Computed values

At the r2SCAN+rVV10 level, the reaction N-SiCl3* + NH2 → N-SiCl2(NH2)* + Cl (ligand's substitution by a radical; following N-H* + SiCl4 → N-SiCl3* + HCl; the grafted Si is bonded to one NH of the surface) on β-Si3N4(0001) surface with 6.0 NH2/nm² and 6.0 NH/nm² (1.50 nm² slab cell) (remark: not checked against measurements) shows a reaction energy from separated reactants to separated products of 0.16 eV, an energy of reaction from isolated reactants to isolated products, at the best site identified of 0.09 eV, a reaction energy from separated reactants to adsorbed products, before desorption of -1.25 eV and a desorption energy of the volatile product of 1.41 eV.
At the rev-vdW-DF2 level, cyclo-CH2CH2CH2CHCHCH_ads at the Ir(100) surface shows a Bader charge on the adsorbate (net) of -0.07 e, a ΔΦ (after minus before adsorption) at one adsorbate per 1.19 nm² of -0.93 eV and a harmonic ν_max of the adsorbate of 2968 cm^-1.
According to r2SCAN+rVV10, a single Ti atom adsorbed on Cu(100) at a biaxial strain of −3% has a nearest Cu neighbor distance at the minimum-energy binding site of 2.52 Å, a vertical distance above the outermost atom of the clean surface, at the minimum-energy site of 1.84 Å, a Bader charge in the most favourable adsorption site of 0.95 e and a magnitude of the Hirshfeld atomic spin population N↑ − N↓ of the adatom at the minimum-energy site of 1.86 μ_B.
At the HSE06 on r2SCAN+rVV10 geometries level, polar orthorhombic (Pca21) HfO2 with uncompensated vacancies on 3.12% of the O sites ((001) film at -2% biaxial strain, Hf32O62 cell, uniform polarization reversal with the polar and spacer layers swapping roles) (remark: not checked against measurements) shows a switching barrier Eb of 74.5 meV per formula unit.
According to r2SCAN on r2SCAN+rVV10 geometries, a Pca2_1 HfO2 (100) slab in vacuum (6 cation layers) (polar axis ∥ c, double-sided H2O adsorption at 1 per 25 Å² per face) (remark: the same calculation in r2SCAN+rVV10 missed its lab check; the bare film is only metastable) has a reaction energy per H2O taken up by the bare film (negative if exothermic) of -1.990 eV.
At the HSE06-D3(BJ)//r2SCAN+rVV10 with a CCSD(T) cluster correction level, the etch step (*Si)3SiBr + Cl(g) → Si-Cl-Si, with the radical bridging the two atoms whose bond has parted (Cl• breaking the Si-Si back bond) on Si(111) terminated with one Br per outermost Si atom (lateral cell area of 1.15 nm²) (remark: this method missed its lab check on barriers; a higher saddle may lie on the way; a lower path may exist; any barrier to the etchant's arrival is left out; semilocal DFT tends to lower or remove radicals' barriers; the saddle covers only a later part of the step; without the halogen atom's spin-orbit coupling) shows a TS energy relative to separated reactants of 0.92 eV.
At the LDA + Kubo-Greenwood on PBEsol geometries level, randomly placed Ir atoms on Ti sites in TiSi2 (space group Fddd) (11.9 per 100 lattice sites, or 36% of the Ti sites, atoms at rest, averaged over directions) (remark: a cell changed shape, which a film might not allow) shows a residual resistivity ρ0 of 274 micro-ohm cm and a residual resistivity per unit defect concentration of 23 μΩ cm per % of sites.
According to r2SCAN, Si3Ge (P-4m2) with Zn on 2.08% of the Si sites (7.5×10²⁰ cm⁻³) (ordered alloy, periodic array of neutral dopants, site beside 2 Si and 2 Ge, at the undoped r2SCAN lattice, site symmetry mm2, no spin-orbit coupling) (remark: not checked against measurements; another form is close in energy, and other methods may prefer it) has a hole Fermi energy (Ev − EF) with the acceptors replaced by host atoms and their holes compensated by jellium of 0.427 eV.